Within r²SCAN, Mo substituting for Co at the Σ5 (310)[001] symmetric tilt grain boundary in fluorite CoSi2 (1.12 solute atoms per nm²) (remark: a lower structure may exist; a lower, rearranged form isn't counted) is found to have a min. Mo-Si interatomic distance, d_min of 2.47 Å, a min. Mo-Co interatomic distance, d_min of 2.78 Å, a q_Bader(Mo solute) of 0.36 e and a grain boundary expansion relative to the clean boundary, measured along the boundary normal of 0.01 Å.